{"compound": "C3H2K2O5", "space_group": "P21/c", "method": "r2SCAN+rVV10", "second-order elastic constant C44 [GPa]": 9.0, "second-order elastic constant C55 [GPa]": 13.9, "second-order elastic constant C66 [GPa]": 15.0, "second-order elastic constant C15 [GPa]": 4.4, "second-order elastic constant C25 [GPa]": -1.2, "second-order elastic constant C35 [GPa]": 2.1}
{"compound": "NiRhGaAl", "space_group": "Pmmm", "method": "r2SCAN", "hyperbolic bandwidth [eV]": 0.00, "mean ε2 over 800–2500 nm (interband only, no Drude term)": 17}
{"compound": "EuAu5", "space_group": "P6/mmm", "method": "r2SCAN", "real relative permittivity (n² − k²) at 633 nm": -4.4, "imaginary part of the dielectric constant at a wavelength of 633 nm": 9.7}
{"compound": "Zr2ZnAs", "space_group": "Amm2", "method": "r2SCAN", "number of electrons in occupied 4p states per As atom": 3.9, "centroid of the occupied As 4p PDOS (E_F = 0) [eV]": -4.24}
{"compound": "Cs2I3O8(IO3)", "space_group": "P63", "method": "HSE06", "computed E_gap [eV]": 4.22}
{"compound": "AuSb2Xe2F12", "space_group": "P-1", "method": "r2SCAN+rVV10", "number of electrons in occupied 5d states per Au atom": 9.3, "occupied Au 5d band centre relative to the VBM [eV]": -2.42, "number of electrons in occupied 5s states per Sb atom": 0.6, "occupied Sb 5s band centre relative to the VBM [eV]": -8.45, "number of electrons in occupied 5p states per Sb atom": 0.8, "occupied Sb 5p band centre relative to the VBM [eV]": -5.11}
{"compound": "KVHBP2O9", "space_group": "P-1", "method": "r2SCAN+U", "K-site V_zz [×10²¹ V/m²]": 1.65, "η of the EFG at K": 0.44, "K quadrupolar coupling constant C_Q (absolute value) [MHz]": 2.41, "maximum potassium nuclear quadrupole resonance (NQR) frequency [MHz]": 1.24, "V-site V_zz [×10²¹ V/m²]": 7.51, "η of the EFG at V": 0.61}
{"compound": "Ra2BiTaO6", "space_group": "R-3", "method": "HSE06", "computed E_gap [eV]": 3.80}
{"compound": "C4H10BrNO", "space_group": "P21/c", "method": "r2SCAN+rVV10", "E_form [eV/atom]": -0.32}
{"compound": "RhCu2", "space_group": "P-3m1", "method": "r2SCAN", "ε_2 at 0.5 eV excluding the intraband (Drude) term": 59, "ε_2 at 0.75 eV excluding the intraband (Drude) term": 55, "ε_2 at 1 eV excluding the intraband (Drude) term": 52, "ε_2 at 1.25 eV excluding the intraband (Drude) term": 40, "ε_2 at 1.5 eV excluding the intraband (Drude) term": 29, "ε_2 at 2 eV excluding the intraband (Drude) term": 19}
{"compound": "Hf2ON2", "space_group": "P1", "method": "r2SCAN", "electron DOS mass m_de [m₀]": 0.71, "N_c at 300 K [cm^-3]": 1.5e+19, "energy separation to the next conduction band [eV]": 0.54, "hole effective mass m_h* [m₀]": 2.1, "hole DOS effective mass [m₀]": 3.9, "N_V (300 K) [cm^-3]": 2e+20}
{"compound": "Sc4N2S3", "space_group": "C2/m", "method": "r2SCAN shifted to the HSE06 gap", "computed blueshift of the absorption onset from the bandgap [eV]": 0.61, "lowest photon energy with direct absorption coefficient α_dir ≥ 10 μm⁻¹ [eV]": 3.46, "direct absorption coefficient at 589 nm [per μm]": 0.00, "ideal PCE at 0.5 μm absorber thickness (direct transitions only) [%]": 6.1}
{"compound": "Nb2PdIn", "space_group": "Pmma", "method": "r2SCAN", "ρλ along the worst axis [×10⁻¹⁶ Ω m²]": 26.8}
{"compound": "Sm2O2(CN2)", "space_group": "P-3m1", "method": "r2SCAN", "effective mass of electrons [m₀]": 0.86}
{"compound": "Na6CaCl8", "space_group": "Fm-3m", "method": "r2SCAN", "E_form [eV/atom]": -2.22}
{"compound": "Li2FeSi4O10", "space_group": "P-1", "method": "r2SCAN+U", "computed minimum direct energy gap [eV]": 2.82}
{"compound": "MgAg14In", "space_group": "Amm2", "method": "r2SCAN", "partial DOS of Ag 4d states at E_F per eV and Ag atom": 0.046, "partial DOS of In 5s states at E_F per eV and In atom": 0.13, "partial DOS of In 5p states at E_F per eV and In atom": 0.64}
{"compound": "Ag2GeTe3", "space_group": "Imm2", "method": "r2SCAN+rVV10", "partial DOS of Ag 4d states at E_F per eV and Ag atom": 0.066, "partial DOS of Ge 4s states at E_F per eV and Ge atom": 0.056, "partial DOS of Ge 4p states at E_F per eV and Ge atom": 0.095, "partial DOS of Te 5s states at E_F per eV and Te atom": 0.007, "partial DOS of Te 5p states at E_F per eV and Te atom": 0.23}
{"compound": "C10H10Br2Cl4CuN2", "space_group": "P-1", "method": "r2SCAN+rVV10", "fully spin-polarised energy range at the top of the valence band [eV]": 0.23, "E_CBM(opposite spin) − E_CBM [eV]": 1.37}
{"compound": "CaHf3N4", "space_group": "P63/mmc", "method": "r2SCAN", "average volume per atom [Å^3/atom]": 12.2}
{"compound": "Mg2CuAu4In", "space_group": "R-3m", "method": "r2SCAN", "computed E_gap [eV]": 0.00}
{"compound": "Sc2Rh5B4", "space_group": "Fmmm", "method": "r2SCAN", "average volume per atom [Å^3/atom]": 12.8}
{"compound": "LiSr2IO6", "space_group": "C2/m", "method": "r2SCAN", "computed E_gap [eV]": 3.44}
{"compound": "Ta2Ru5AlB2", "space_group": "P4/mbm", "method": "r2SCAN", "modulus of rigidity [GPa]": 161, "Young's modulus (Y) [GPa]": 407, "transverse contraction ratio": 0.26, "density [g/cm³]": 12, "bulk modulus −V(∂P/∂V) [GPa]": 286, "A_U": 0.02}
{"compound": "CsB3O3F2(OH)2", "space_group": "P21/c", "method": "r2SCAN shifted to the HSE06 gap", "lowest photon energy with direct absorption coefficient α_dir ≥ 1 μm⁻¹ [eV]": 8.64, "computed blueshift of the absorption onset from the bandgap [eV]": 0.66, "lowest photon energy with direct absorption coefficient α_dir ≥ 10 μm⁻¹ [eV]": 9.64, "direct absorption coefficient at 589 nm [per μm]": 0.00, "ideal PCE at 0.5 μm absorber thickness (direct transitions only) [%]": 0.0}
{"compound": "Cs3KSb2O5", "space_group": "Cm", "method": "HSE06", "computed minimum direct energy gap [eV]": 3.99, "computed E_g (with SOC) [eV]": 3.93, "computed spin-orbit-corrected direct band-gap energy [eV]": 3.96}
{"compound": "MgPdPtZn", "space_group": "I-4m2", "method": "r2SCAN", "partial DOS of Pd 4d states at E_F per eV and Pd atom": 0.096, "partial DOS of Pt 5d states at E_F per eV and Pt atom": 0.10, "partial DOS of Zn 3d states at E_F per eV and Zn atom": 0.006}
{"compound": "TeSO4", "space_group": "C2/c", "method": "r2SCAN+rVV10", "shortest S–O bond length [Å]": 1.45, "shortest Te–O bond length [Å]": 1.91}
{"compound": "Sc6ZnBi2", "space_group": "P-62m", "method": "r2SCAN", "Bi quadrupolar coupling constant C_Q (absolute value) [MHz]": 38.1, "maximum bismuth nuclear quadrupole resonance (NQR) frequency [MHz]": 6.36}
{"compound": "chalcopyrite Ga0.5Al0.5P", "method": "r2SCAN", "conduction-band effective mass parallel to the ab plane [m₀]": 0.37, "effective electron mass in the c direction [m₀]": 0.40}
{"compound": "Cs3SbSe4", "space_group": "Pnma", "method": "HSE06", "computed minimum direct energy gap [eV]": 2.55, "computed E_g (with SOC) [eV]": 2.52, "computed spin-orbit-corrected direct band-gap energy [eV]": 2.52}
{"compound": "LaPd10Pt2", "space_group": "Fmmm", "method": "r2SCAN", "E_form [eV/atom]": -0.29}